First-principles data

LAK on r2SCAN geometries predicts that Fd-3m Ge_(1−x)As_x with x = 1.85% (8.1×10²⁰ substitutional As atoms per cm³) (periodic array of neutral dopants, at the undoped r2SCAN lattice, no spin-orbit coupling, conduction band edge taken at L) (remark: the same calculation in HSE06 missed its lab check; the sampled k-points may miss some valleys) has an optical effective mass of the electrons of 0.193 m_e and a unscreened plasma energy of 2.41 eV.

B2GP-PLYP-D3(BJ)//ωB97X-D3(BJ) gives BCl$_{3}$⁻ formation through loss of neutral NH$_{3}$ in DEA to gaseous BCl$_{3}$(NH$_{3}$) (remark: not checked against measurements) a thermochemical threshold energy at 0 K of 0.50 eV.

CCSD(T) with measured sublimation enthalpies predicts that the reaction Mo((CH3)3CN)2Cl2(g) + 1/2 N2H4(g) → Mo(s) + 2 CH3C(CH2)CH3(g) + H2(g) + 3/2 N2(g) + 2 HCl(g) has a reaction enthalpy at 298 K of 0.95 eV.

r2SCAN+rVV10 gives polar orthorhombic (Pca21) ZrO2 with Sr on 6.25% of the cation sites and compensating vacancies on 3.12% of the O sites ((001) film at 0% biaxial strain, one quasi-random Zr30Sr2O62 cell, single domain, axis 1 the long one and 3 along the polarization as counted from fluorite) (remark: not checked against measurements) a piezoelectric constant d33,f of a clamped film (along its normal) of -4.72 pm/V.

r2SCAN+rVV10 gives a 2-atom Ti cluster on a free monolayer of MoS2, with one top S in 16 missing (lowest flat-lying form) (remark: the flat form isn't level) a shortest Ti-Ti distance within the cluster of 2.68 Å, a shortest distance to a surface S atom of 2.40 Å, a net Bader charge on the cluster of 1.78 e, a net Hirshfeld spin moment on the cluster of 1.5 μB and an adhesion energy against the free cluster frozen in this shape (positive if bound) of 6.84 eV.

r2SCAN+rVV10 gives layered hexagonal (held flat) GaN with Sc on 45.8% of the cation sites (stress-free, one quasi-random Ga26Sc22N48 cell) an effective coordination number of Ga of 4.2, a mean bond length of Ga of 2.018 Å, an effective coordination number of Sc of 4.7, a mean bond length of Sc of 2.132 Å, an effective coordination number of N of 4.4 and a mean bond length of N of 2.068 Å.

r2SCAN ΔSCF gives interstitial B in BN (F-43m) (charge +3, atom: N with 5 B at 1.52 to 1.72 Å, 1.5 Å from the defect) (remark: such values missed their lab check) a core-level N 1s binding-energy shift (relative to the perfect crystal) of 3.19 eV, an initial-state part of the N 1s shift (relative to the perfect crystal) of 3.47 eV and a final-state (screening) part of the N 1s shift (relative to the perfect crystal) of -0.28 eV.

ωB97M-V/SMD//B3LYP-D4 predicts that H$_{3}$O⁺-assisted cleavage of the In–O bond by HF in water for the InF$_{2}$(H$_{2}$O)-OIn(OH)$_{2}$(H$_{2}$O) cluster model of In$_{2}$O$_{3}$ (3 further explicit waters, etchant at 1 mol/L, its parts already together, a path on which the metal first binds the new group) (remark: this method missed its lab check; includes the metal's uptake of water; the metal may hold too few waters; forms with a further bridge, which can be much lower, were left out) has a Gibbs energy of the reactant complex relative to the separated reactants (25 °C) of -145.7 kJ/mol, a Gibbs energy of the first transition state relative to the separated reactants (In-F forms, 25 °C) of -116.9 kJ/mol, a Gibbs energy of the intermediate relative to the separated reactants (with the bond whole and a new group other than water on the metal, 25 °C) of -161.0 kJ/mol and a Gibbs energy of the product complex relative to the separated reactants (25 °C) of -94.6 kJ/mol.

ωB97M-V/SMD//B3LYP-D4 with no outer waters predicts that the aqueous equilibrium [Co(H2O)6]²⁺ + C2H4NO2⁻ ⇌ [Co(C2H4NO2)(H2O)4]⁺ + 2 H2O (ligand, in any protonation state: acetohydroxamate) (remark: this method missed its lab check; the method's mean absolute error on like measurements is 8.1 log units) has a log10 of the binding constant at 25 °C of 16.3 and a standard Gibbs energy of reaction at 25 °C of -92.8 kJ/mol.

transition-state theory on RPBE//r2SCAN+rVV10 predicts that the reaction SiH3Cl(g) → SiH3* + Cl* (dissociative adsorption) at neighbouring atoms of two dimers in one row (bare Ge and bare Ge) on otherwise H-passivated Si(001)-2×1 surface (2.36 nm² cell) (remark: r2SCAN+rVV10 missed its lab check on barriers) has a log10 of the rate of crossing the barrier in s⁻¹ (from the gas at 1 Torr, per free site, 400 °C) of -0.5, a log10 of the rate of crossing the barrier in s⁻¹ (from the gas at 1 Torr, per free site, 600 °C) of 0.1, a log10 of the rate of crossing the barrier in s⁻¹ (from the gas at 1 Torr, per free site, 800 °C) of 0.5 and a log10 of the rate of crossing the barrier in s⁻¹ (from the gas at 1 Torr, per free site, 1000 °C) of 0.9.

r2SCAN+rVV10 gives CF$_{2}$ on a Si(100)-(2×1) slab whose dimer atoms each carry one Cl (coverage 0.85 per nm², intact) (remark: not checked against measurements; at best metastable, as a reacted form is lower in r2SCAN+rVV10) an adsorption energy (negative if bound) of -0.14 eV.

RPBE predicts that Ru at the coincidence-site interface joining Cu(001) to TiN(001) (one solute atom per 0.83 nm², matched at 13:9 surface cells, rotated by 33.7°, TiN strained by 1.5% and 1.5%) (remark: not checked against measurements; an idealized interface, with no sites tried inside the TiN) has a segregation energy from a substitutional site in bulk Cu (negative if bound) (most stable site) of -0.89 eV.

r2SCAN + spin-orbit coupling + Boltzmann transport with a constant mean free path gives orthorhombic YNiAl$_{3}$ (Pnma) (r2SCAN structure, axes b < a < c) (remark: the same calculation in r2SCAN missed its lab check; so anisotropic that a polycrystal's value can lie far from the mean) an apparent carrier density from the size of the mean Hall coefficient at 295 K of 2.17 ×10²² cm⁻³ and a Hall mobility at 295 K per nm of mean free path of 1.49 cm²/(V s).

DFT-LDA predicts that vacancy-compensated Cd-doped Pca2₁ Hf$_{0.5}$Zr$_{0.5}$O$_{2}$, Cd on 3.12% of cation sites and vacancies on 1.56% of O sites (stress-free, one quasi-random Zr16Hf15CdO63 cell) has a mean static permittivity (at fixed strain) of 22.8, a static permittivity along the long axis a (at fixed strain) of 20.2, a static permittivity along b (at fixed strain) of 24.5 and a static permittivity along the polar axis c (at fixed strain) of 23.8.

HSE06 ΔSCF on r2SCAN geometries gives an As$_{\mathrm{N}}$ center in β-Si$_{3}$N$_{4}$ (P6$_{3}$/m) (charge 0, on the N site with 3 Si at 1.73 to 1.74 Å, atom: As with 3 Si at 2.16 to 2.19 Å and 2 N at 2.78 to 2.79 Å, part of the defect) (remark: such values missed their lab check) a core-level As 3d binding-energy shift (relative to As on Si's site at charge +1) of -5.14 eV.

ωB97X-D3(BJ) gives the reactant complex of the gas-phase oxidative addition Rh(CH2CHCH2)(CO) + SiH2Cl2 → RhH(CH2CHCH2)(SiHCl2)(CO) (singlet) an entropy at 298 K and 1 bar relative to the separated reactants of -176.0 J/(mol K), a Rh-Cl distance (additional bond between the two reactants) of 2.35 Å, a Rh-Cl Mayer bond order (additional bond between the two reactants) of 0.69 and a total Hirshfeld charge on the first reactant's atoms of 0.34 e.

RPBE predicts that diffusion of the Si vacancy along the coincidence interface of tetragonal MoSi2(110) with Ru(0001) (matched at 7:19 surface cells, rotated by 4.2°, Ru strained by 1.6% and 1.3%) (remark: the same calculation in r2SCAN missed its lab check; an idealized interface) has a segregation energy from the same defect in bulk MoSi2 (negative if bound) of -1.13 eV.

ωB97M-V//ωB97X-D3(BJ) gives the reactant complex of the gas-phase reaction HfCp2Cl2 + SiH3OH → Hf(OSiH3)CpCl2 + CpH (singlet; second reactant: a molecular model of a lone silanol, in its smallest model; surface modeled: silica) (remark: not checked against measurements) an enthalpy at 298 K relative to the separated reactants of -28.5 kJ/mol.

harmonic transition-state theory on rev-vdW-DF2 gives Rh(211): cyclo[CCCH$_{2}$CHCCHCHCH$_{2}$]* → cyclo[CCCH$_{2}$CHCCCHCH$_{2}$]* + H* (remark: this method missed its lab check on barriers) a log10 of the forward rate constant in s⁻¹ (200 °C) of 11.0, a log10 of the forward rate constant in s⁻¹ (300 °C) of 11.3, a log10 of the forward rate constant in s⁻¹ (400 °C) of 11.6 and a log10 of the backward rate constant in s⁻¹ (300 °C, per site at unit coverages) of 7.6.

r2SCAN molecular dynamics gives one impact of a neutral 25 eV Cl atom on bare W(110) surface (incident along the normal, on a line that passes 0.87 Å from W at the top and 0.84 Å from W 2.1 Å below the top, slab at 0 K, at the moment of the greatest force on the projectile) (remark: one trajectory, not a mean) a force on the projectile of 70.0 eV/Å, a distance from the projectile to the nearest W atom of 1.53 Å, a depth of the projectile (below the host's highest atom, negative above it) of -1.15 Å and a kinetic energy of the projectile of 10.18 eV.

r2SCAN+rVV10 predicts that layered hexagonal (held flat) GaN with La on 16.7% of the cation sites (clamped to the wurtzite phase's (0001) plane at -2% biaxial strain, one quasi-random Ga40La8N48 cell) has a mean Bader charge of Ga of 1.60 e, a mean Bader charge of La of 1.88 e and a mean Bader charge of N of -1.65 e.

ωB97M-V//ωB97X-D3(BJ) gives gas-phase formation of a rearranged NC$_{4}$H$_{8}$⁺ ion via e⁻ + GaCl$_{2}$(NC$_{4}$H$_{8}$) → GaCl$_{2}$ + NC$_{4}$H$_{8}$⁺ + 2e⁻ (ligand: pyrrolidino) (remark: not checked against measurements) a thermochemical threshold energy at 0 K of 8.26 eV.

PBE0-D3(BJ)//ωB97X-D3(BJ) predicts that dissociative electron ionisation of an isolated La(OH)$_{3}$ molecule into La(OH)$_{2}$⁺, neutral OH and 2 outgoing electrons (remark: not checked against measurements) has a thermochemical threshold energy at 0 K of 9.97 eV.

r2SCAN+rVV10 gives monoclinic (P21/c) Hf0.25Zr0.75O2 with Ba on 6.25% of the cation sites and compensating vacancies on 3.12% of the O sites (stress-free, one quasi-random Zr23Hf7Ba2O62 cell) an effective coordination number of O of 3.3 and a mean bond length of O of 2.137 Å.

r2SCAN-D4//ωB97X-D3(BJ) predicts that the gas-phase dissociative ionization e⁻ + AlCl2(NEtMe) → AlCl(NEtMe) + Cl⁺ + 2 e⁻ (remark: not checked against measurements) has a thermochemical threshold energy at 0 K of 18.01 eV.

PBEsol ΔSCF on r2SCAN+rVV10 geometries gives a surface Ta atom (bonded to 5 N, and to C of the adsorbate; 0.7 Å below the adsorbate-free surface's top heavy atom) beside intact adsorbed SiMe3(NHSiMe3) on uncovered, distorted (100) face of TaN in its cubic phase (coverage 0.65 per nm²) (remark: its lab check passed, but had no case like this; the thin slab distorts; the surface is metastable, as it has a lower form; the slab is probably too thin, so it may be 0.4 eV off; at best metastable, as a reacted form is lower) a core-level Ta 4f7/2 binding-energy shift (relative to the substrate's own line) of -0.13 eV.

rev-vdW-DF2//r2SCAN+rVV10 predicts that the reaction H* + H* → H2(g) (recombinative desorption) at the two atoms of one dimer (Si-H and Si-H) on otherwise bare Si$_{0.75}$Ge$_{0.25}$(001)-2×1 (2.41 nm² cell) (remark: not checked against measurements; one random arrangement of the alloy) has a reaction energy (to the separated products) of 1.75 eV, a reaction energy (to the adsorbed products, before desorption) of 1.69 eV and a desorption energy of the gaseous product of 0.06 eV.

ωB97M-V//ωB97X-D3(BJ) gives gaseous Ni(CO)3(py) (name: tricarbonyl(pyridine)nickel) a change in the cation's energy on relaxing from the neutral's geometry of -0.64 eV.

harmonic transition-state theory on RPBE//rev-vdW-DF2 predicts that the reaction Ti(N(CH3)2)3(Cp)* → Ti(N(CH3)2)2(Cp)* + N(CH3)2* on Al-terminated γ-TiAl(110) (remark: may include the slab's own magnetism; the reactant is unbound in this method, so this means little) has a log10 of the forward rate constant in s⁻¹ (200 °C) of 1.5, a log10 of the forward rate constant in s⁻¹ (300 °C) of 3.2 and a log10 of the forward rate constant in s⁻¹ (400 °C) of 4.4.

r2SCAN+rVV10 predicts that a surface Si atom (bonded to 4 Ni and Si, and to Cl and Mo of the adsorbate; 0.1 Å above the adsorbate-free surface's top heavy atom) beside intact adsorbed MoO2Cl2 on bare NiSi(010), in the setting Pnma, whose b is the shortest axis (coverage 0.89 per nm²) (remark: the thin slab distorts; the surface is metastable, as it has a lower form) has a shortest bond length Si-Ni of 2.38 Å, a longest bond length Si-Ni of 2.55 Å, a bond length Si-Si of 2.52 Å, a bond length Si-Cl (to the adsorbate) of 2.17 Å and a bond length Si-Mo (to the adsorbate) of 2.56 Å.

r2SCAN + spin-orbit coupling + Boltzmann transport with a constant mean free path gives monoclinic Rh$_{2}$Ga$_{9}$ (Pc) (r2SCAN structure, axes b < a < c) (remark: the same calculation in r2SCAN missed its lab check) an ordinary weak-field Hall coefficient at 295 K (negative if electron-like) (averaged over directions) of -0.748 ×10⁻¹⁰ m³/C.

ωB97M-V//ωB97X-D3(BJ) predicts that gaseous SiH2(NCMe) (name: (acetonitrile)dihydridosilicon) (remark: not checked against measurements) has a vertical ionization energy of 7.30 eV, an adiabatic ionization energy of 6.76 eV, an adiabatic electron affinity (the anion is in loosely held pieces) of 0.60 eV and an anion vertical detachment energy (the anion is in loosely held pieces) of 1.45 eV.